Simulation summary

PBEsol run on Ca2ZnCd3Ga2Al2 in C2 finished: v_L (polycrystal) = 4.319 km s⁻¹, v_t (polycrystal) = 2.355 km s⁻¹, Debye temperature from elastic constants = 283.6 K
HSE06 run on Cs3KAg2As2 in Pm finished: v_L (polycrystal) = 2.362 km s⁻¹, v_t (polycrystal) = 1.197 km s⁻¹, Debye temperature from elastic constants = 120.8 K
PBEsol run on Ca2La4Pd5Pt in I4/mmm finished: v_L (polycrystal) = 3.451 km s⁻¹, v_t (polycrystal) = 1.645 km s⁻¹, Debye temperature from elastic constants = 194.1 K
PBEsol run on CaMnSiCO6 in R3 finished: v_L (polycrystal) = 6.224 km s⁻¹, v_t (polycrystal) = 2.996 km s⁻¹, Debye temperature from elastic constants = 439.9 K